NiRh8(110) (I4/mmm, tetragonal), 22.5 Å film / GGA-PBEsol / density of states within about 0.2 eV of the Fermi energy: 1.612 states/eV per atom
Al5Co6Ti(010) (Cmmm, orthorhombic), 18.1 Å film / GGA-PBEsol / density of states within about 0.2 eV of the Fermi energy: 0.577 states/eV per atom
GaAuCa2(010) (Amm2, orthorhombic), 8.2 Å film / r²SCAN / density of states within about 0.2 eV of the Fermi energy: 0.807 states/eV per atom
CoCu2Sr2O2Se2 (I4/mmm, tetragonal) / LDA+SOC / density of states within about 0.2 eV of the Fermi energy: 0.540 states/eV per atom / max. atomic spin moment ms: 1.592 μ_B / max. abs. orbital moment on a single atom: 0.089 μ_B
Rh2Pd3, (0001) film, about 11 Å thick ({111} on the underlying cubic axes), with Cu for the outermost Rh / PBEsol+SOC / density of states within about 0.2 eV of the Fermi energy: 1.133 states/eV per atom
GaZr2C(11-20) (R-3m, rhombohedral), 9.9 Å film / GGA-PBEsol / density of states within about 0.2 eV of the Fermi energy: 0.650 states/eV per atom
In2BPAs2 (Imm2, orthorhombic) / GGA-PBEsol / density of states within about 0.2 eV of the Fermi energy: 0.090 states/eV per atom / shear modulus (VRH average): 31.68 GPa / modulus of elasticity (Hill average): 83.31 GPa / Poisson's ratio νH in the Hill approximation: 0.315 / HV (empirical estimate): 4.784 GPa / polycrystalline longitudinal sound velocity: 4.670 km/s
ZrCo4P2 (P42/mnm), (001) surface, 8.7 Å film / BEEF-vdW / density of states within about 0.2 eV of the Fermi energy: 1.083 states/eV per atom / electron spin polarization in an energy window around EF: -35.05 % / max. atomic spin moment ms: 1.093 μ_B
Zr2S3(010) (C2/m, monoclinic), 16.1 Å film / HSE / density of states within about 0.2 eV of the Fermi energy: 0.334 states/eV per atom
AuPd2Zr(100) (I4/mmm, tetragonal), 4.0 Å film / r²SCAN / density of states within about 0.2 eV of the Fermi energy: 1.027 states/eV per atom
GaMg3(111) (Pm-3m, cubic), 12.5 Å film / r2SCAN+SOC (remark: doubtful) / density of states within about 0.2 eV of the Fermi energy: 0.372 states/eV per atom
Cu2Ag2Co3(100) (I4mm, tetragonal), 6.6 Å film / BLYP / density of states within about 0.2 eV of the Fermi energy: 0.918 states/eV per atom / electron spin polarization in an energy window around EF: -67.67 % / max. atomic spin moment ms: 1.867 μ_B
TiPdAu2 (Pmmn) / HSE / density of states within about 0.2 eV of the Fermi energy: 0.355 states/eV per atom
TiZnBi, (001) film, about 14 Å thick ({001} on the underlying tetragonal axes), with Sn for the outermost Bi / HSE / density of states within about 0.2 eV of the Fermi energy: 0.250 states/eV per atom
In6CuSb2(10-10) (P-62m, hexagonal), 20.4 Å film / DFT-LDA (remark: doubtful) / density of states within about 0.2 eV of the Fermi energy: 0.433 states/eV per atom
Ir8Al (I4/mmm) / DFT-LDA / density of states within about 0.2 eV of the Fermi energy: 1.050 states/eV per atom